DFT results

HSE06-D3(BJ)//r2SCAN+rVV10 run on amorphous Al2O3 with 7.2 OH per nm², reaction O-H* + Ru(EtCp)(NC4H4) → O-Ru(EtCp)* + pyrrole (Ru(EtCp)(NC4H4) = (ethylcyclopentadienyl)(pyrrolyl)ruthenium), 1.11 nm² cell (remark: not checked against measurements; one patch of a glass that a learned potential made; the slab has a lower form) finished: adsorbed-product state energy with respect to the isolated reactants = -0.41 eV, reaction energy including product desorption, relative to the separated reactants = -0.33 eV, energy of desorption of the volatile product = 0.08 eV
r2SCAN on r2SCAN+rVV10 geometries run on non-crystalline ZrO₂, reaction Zr-O + HCl → Zr-Cl + H-O of one molecule with one Zr-O bond, lowest identified by screening such bonds (remark: the same calculation in r2SCAN+rVV10 missed its lab check on reaction energies; a learned potential made the glass; the search is unsure in glasses with a metal; includes a lasting rearrangement of the glass) finished: overall reaction energy from the free gas molecule and guest-free glass to the product (negative if downhill) = -0.30 eV